Calculated properties

GaSe monolayer/graphite interface by r2SCAN+rVV10 => work of adhesion W_adh for rigid separation 0.280 J m⁻², interface distance d 3.48 angstrom, WF of the contact 4.32 eV, E_vac(with sheet) − E_vac(without sheet) 0.224 eV